Within r2SCAN meta-GGA, Cd2MgS2Te in I-4m2 is found to have a formation energy of -1.0 eV/atom. Ag1 Cu1 In2 in Amm2, #38 was studied in mBEEF (remark: doubtful: it includes the strain energy of another functional's geometry), where its formation energy equals 0.0 eV/atom.